Computed values

P63/mmc Zr3Al3C5(0001) on Pm-3m ScF3(100) by r2SCAN+rVV10 (remark: this method failed a lab check: work of separation) => work of separation 1.11 J/m2